Simulation summary

LDA predicts that Ti₂InN (space group R3m, No. 160) (under biaxial strain of -4.5% in the (112̄0) plane, other dimensions fixed) has an average DOS within approximately ±0.2 eV of the Fermi level of 0.524 states/eV per atom and an average vF of 2.807 10⁵ m/s. r2SCAN gives ZrZn2Sb (space group I-4m2) an average DOS within approximately ±0.2 eV of the Fermi level of 0.343 states/eV per atom and an average vF of 5.610 10⁵ m/s.